Computed values

Within DFT (r2SCAN), Sr5Mg4Ga (space group P4/mmm) is found to have an imaginary dielectric function ε$_2$ (interband only) at 0.5 eV of 65, an imaginary dielectric function ε$_2$ (interband only) at 0.75 eV of 23, an imaginary dielectric function ε$_2$ (interband only) at 1 eV of 14, an imaginary dielectric function ε$_2$ (interband only) at 1.25 eV of 13, an imaginary dielectric function ε$_2$ (interband only) at 1.5 eV of 10 and an imaginary dielectric function ε$_2$ (interband only) at 2 eV of 12.
Within DFT (r2SCAN), CrGa4 (space group Im-3m) is found to have an imaginary dielectric function ε$_2$ (interband only) at 0.5 eV of 20, an imaginary dielectric function ε$_2$ (interband only) at 0.75 eV of 15, an imaginary dielectric function ε$_2$ (interband only) at 1 eV of 13, an imaginary dielectric function ε$_2$ (interband only) at 1.25 eV of 12, an imaginary dielectric function ε$_2$ (interband only) at 1.5 eV of 12 and an imaginary dielectric function ε$_2$ (interband only) at 2 eV of 16.
Pt8Ga2Si (space group C2/m) was studied in DFT (r2SCAN), where its imaginary dielectric function ε$_2$ (interband only) at 0.5 eV equals 84, its imaginary dielectric function ε$_2$ (interband only) at 0.75 eV equals 58, its imaginary dielectric function ε$_2$ (interband only) at 1 eV equals 50, its imaginary dielectric function ε$_2$ (interband only) at 1.25 eV equals 35, its imaginary dielectric function ε$_2$ (interband only) at 1.5 eV equals 30 and its imaginary dielectric function ε$_2$ (interband only) at 2 eV equals 23.
MgHfAuZn (space group F-43m, no. 216) was studied in DFT (r2SCAN), where its imaginary dielectric function ε$_2$ (interband only) at 3 eV equals 11 and its imaginary dielectric function ε$_2$ (interband only) at 5 eV equals 6.6.